First-principles data

* monoclinic AlGa$_4$InS$_3$Se$_3$ (space group Cm, No. 8): r2SCAN+rVV10 (remark: doubtful: it includes the strain energy of another functional's geometry) E$_{mix}$ (ref. In$_2$Ga$_4$Se$_3$S$_3$ and Al$_2$Ga$_4$Se$_3$S$_3$, both Cm) 3.679 meV/atom